Calculated properties

## TiMoSe4, As(Se) center (next to 1 Mo and 2 Ti) in a sheet, 4.17% As
HSEsol results
N(E) within ~0.4 eV of EF: 0.186 states/eV per atom

## Pt2Cu5Ge (Pbam)
HSEsol results
N(E) within ~0.4 eV of EF: 0.262 states/eV per atom

## HfZrCS (R3m, rhombohedral), v(Zr)^{0} center, 28-atom cell
HSE results
N(E) within ~0.4 eV of EF: 0.222 states/eV per atom

## CsCl-type CoSi (Pm-3m)
GGA-PBEsol results
N(E) within ~0.4 eV of EF: 0.690 states/eV per atom
DOS spin polarization near EF: -36.44 %
max. atomic spin moment ms: 0.502 μ_B

## LaIr2Ga2 (P4/nmm, tetragonal)
r²SCAN results
N(E) within ~0.4 eV of EF: 0.477 states/eV per atom

## Y4AlS3 (Cmmm, orthorhombic), Ga(Al) center, 1 in 4
GGA-PBEsol results
N(E) within ~0.4 eV of EF: 0.377 states/eV per atom

## A15 V3Ge
r2SCAN+rVV10 results
N(E) within ~0.4 eV of EF: 1.188 states/eV per atom

## TiGa6 (P63/mmc, hexagonal)
WC results
N(E) within ~0.4 eV of EF: 0.378 states/eV per atom

## ScMnPb (P-62m, hexagonal)
r²SCAN results
N(E) within ~0.4 eV of EF: 0.837 states/eV per atom
DOS spin polarization near EF: -44.76 %
max. atomic spin moment ms: 3.361 μ_B

## NbW4S10 (Cm), neutral S vacancy (site 6 of 10), 30-atom cell
r2SCAN-L results
N(E) within ~0.4 eV of EF: 0.262 states/eV per atom

## RhGa4Al (I4/mcm, tetragonal)
HISS results
N(E) within ~0.4 eV of EF: 0.278 states/eV per atom
polycrystalline shear modulus in the Voigt-Reuss-Hill approximation: 36.28 GPa
modulus of elasticity (Hill average): 97.78 GPa
elastic tensor component C11: 165.4 GPa
elastic tensor component C12: 49.03 GPa
elastic tensor component C13: 82.90 GPa

## CaMg2LaAg4 (R-3m, rhombohedral), v(La)^{0} center, 32-atom cell
GGA-PBEsol results
N(E) within ~0.4 eV of EF: 0.533 states/eV per atom

## Ir2PbGe (Pmc21, orthorhombic)
SCAN results
N(E) within ~0.4 eV of EF: 0.502 states/eV per atom

## Hf5ZrC3N3 (P3m1, trigonal)
mBEEF results
N(E) within ~0.4 eV of EF: 0.212 states/eV per atom

## PdAu8Zn6 (R-3, rhombohedral)
r²SCAN results
remark: doubtful
N(E) within ~0.4 eV of EF: 0.270 states/eV per atom

## Ni2In-type MnCoGe, Ir(Co) center, 1 in 12
HSE results
N(E) within ~0.4 eV of EF: 0.275 states/eV per atom
DOS spin polarization near EF: -19.40 %
total spin magnetic moment of the cell: 55.74 μ_B
max. atomic spin moment ms: 3.943 μ_B

## LaFeIrSi2 (I-4m2)
r2SCAN+rVV10+SOC results
N(E) within ~0.4 eV of EF: 0.500 states/eV per atom

## Zr4RhGa (I422)
rev-vdW-DF2 results
N(E) within ~0.4 eV of EF: 1.070 states/eV per atom

## Zr5InPb3 (P63/mcm)
TM results
N(E) within ~0.4 eV of EF: 0.694 states/eV per atom

## MoPt9Cu2 (P4/mmm, tetragonal), v(Mo)^{0} center, 48-atom cell
r2SCAN+D3(BJ)-ATM results
N(E) within ~0.4 eV of EF: 0.904 states/eV per atom

## Nb2Mo2S3Se5 (P3m1)
GFN1-xTB (tight binding) results
N(E) within ~0.4 eV of EF: 0.557 states/eV per atom

## TaZn2 (P63/mmc)
GGA-PBEsol results
remark: doubtful: the average over energy may be far from the value at the Fermi level itself, and can even change the other way
N(E) within ~0.4 eV of EF: 0.609 states/eV per atom

## Pd7SnP2Te2 (I4/mmm, tetragonal), As(Te) center, 1 in 4
r2SCAN+SOC results
remark: doubtful: the average over energy may be far from the value at the Fermi level itself, and can even change the other way
N(E) within ~0.4 eV of EF: 0.370 states/eV per atom

## cubic perovskite BaNbO3 (Pm-3m, cubic)
LDA results
N(E) within ~0.4 eV of EF: 0.250 states/eV per atom

## vanadium disilicide (P3212, trigonal)
HSE03+SOC results
N(E) within ~0.4 eV of EF: 0.353 states/eV per atom

## Pt2CuAl3 (P-4m2, tetragonal)
vdW-DF2 results
N(E) within ~0.4 eV of EF: 0.383 states/eV per atom

## Ag4Zn2Al (Cmmm, orthorhombic)
rMS-RPBEl results
remark: doubtful
N(E) within ~0.4 eV of EF: 0.271 states/eV per atom

## VRh6Al (P4/mmm)
AM05 results
N(E) within ~0.4 eV of EF: 0.855 states/eV per atom

## Nb3AgHg (Fmm2, orthorhombic)
optB88-vdW results
N(E) within ~0.4 eV of EF: 0.625 states/eV per atom

## Ru7Rh5 (P3m1, trigonal), Fe(Rh) center (site 4 of 5), 6.67% Fe
GGA-PBEsol results
N(E) within ~0.4 eV of EF: 1.003 states/eV per atom
DOS spin polarization near EF: 2.22 %
total spin magnetic moment of the cell: 1.615 μ_B
max. atomic spin moment ms: 2.335 μ_B

## ZrV4W (F-43m, cubic), Va(W)^{0} center, 24-atom cell
HSE results
N(E) within ~0.4 eV of EF: 0.720 states/eV per atom

## titanium (P6/mmm, hexagonal)
HSE12 results
N(E) within ~0.4 eV of EF: 0.494 states/eV per atom